Calculated properties

We ran PBE+D3(BJ) on SnMoSSe$_{3}$ (P3m1) and found that its formation energy is -0.35 eV/atom.